First-principles data

crystal  symmetry  case  method  result
GeSi2O6  P32  -  DFT-r2SCAN  heat of formation -2.6 eV atom⁻¹
Ba3Sc2O5F2  I4mm  -  DFT-HSE06  calculated minimum direct band gap 5.40 eV; calculated SOC-corrected band gap 5.16 eV; density 5.46 g/cm3; energy relative to the most stable decomposition products 46 meV atom⁻¹
Sr24RhSi7O8  Pm  -  r2SCAN+rVV10  heat of formation -1.5 eV atom⁻¹
BaSrSc8Ru6Sb2  P4mm  -  DFT-r2SCAN  calculated bandgap energy 0.0 eV
Ta2MoHg (001)  P4/nmm  -  RPBE  energy of hydrogen adsorption with the revised Perdew–Burke–Ernzerhof (RPBE) functional 0.32 eV; DFT-RPBE OH adsorption energy 0.65 eV; difference in adsorption energy (H minus OH) calculated with the RPBE functional -0.33 eV
Mg2NiIr2Si  Cmcm  -  DFT-r2SCAN  elastic shear modulus 83 GPa; Young's modulus 216 GPa
Tl2HoInS4  R-3m  -  r2SCAN+rVV10  density 6.90 g/cm3; energy relative to the most stable decomposition products 5 meV atom⁻¹
Y2NiOs3Si4  P-4m2  -  DFT-r2SCAN  heat of formation -0.8 eV atom⁻¹
B4As3P  Pmn2_1  -  DFT-HSE06  calculated minimum direct band gap 1.77 eV; calculated SOC-corrected band gap 1.62 eV; density 4.76 g/cm3; energy relative to the most stable decomposition products 30 meV atom⁻¹
WFeSi  Pnma  -  DFT-r2SCAN  density 11.53 g/cm3; energy relative to the most stable decomposition products 94 meV atom⁻¹; E_coh 5.93 eV atom⁻¹; total DOS at the Fermi energy 0.68 per eV per atom
Mg2CdBe2Te5  Cc  -  r2SCAN+rVV10, without spin-orbit coupling, at 300 K  DOS effective mass of electrons mde 1.29 m_0; hole DOS mass 1.04 m_0
Zr5TaC6  P-3m1  -  DFT-r2SCAN  heat of formation -1.0 eV atom⁻¹
BaLuGaO4  Pnma  -  DD-r2SCANH with spin-orbit coupling  calculated bandgap energy 6.1 eV
Sr3Cd2As2Se2  Pnnm  neutral missing Se atom (v(Se)), Se-rich limit  r2SCAN+rVV10  defect formation enthalpy ΔHf 3.5 eV
SrSi4O9  P-6c2  -  DFT-r2SCAN  density 3.43 g/cm3; energy relative to the most stable decomposition products 33 meV atom⁻¹; E_coh 6.34 eV atom⁻¹
AlSbO4  P2/c  -  DFT-r2SCAN  magnetization M 0.0 Bohr magnetons per atom